CdSnI₃Br [#8] by rev-vdW-DF2 → mean electron mass 0.55 electron masses
Sc₂InGaO₆ [#146] by RPBE → mean electron mass 0.51 electron masses
boron monoarsenide [#156] by PW91 → mean electron mass 0.34 electron masses
t-barium tin tetrafluoride, freestanding sheet, 1 layer by PBE+D3 → mean electron mass 0.82 electron masses
InGaTe₅ [#82] by vdW-DF-C09 (remark: doubtful) → mean electron mass 0.17 electron masses
SbI₃Cl₃F₅ [#1] by PBEsol+D3 (remark: doubtful) → mean electron mass 2.87 electron masses
Mg3CdO4 [P-43m] by r²SCAN → mean electron mass 0.31 electron masses
Sn₂Ge₂SSe₃ [#6] by rev-vdW-DF2 (remark: doubtful) → mean electron mass 0.29 electron masses
Sb₄Se₃S₃ [#31] by r²SCAN → mean electron mass 0.48 electron masses
MoTe₄Br [#2], freestanding sheet, 2 layers by PBE+D3(BJ) → mean electron mass 0.39 electron masses
Sc₂TaNbO₈ [#8] by LDA → mean electron mass 1.01 electron masses
GaAl2PAs2 [I-4m2] by LDA → mean electron mass 0.10 electron masses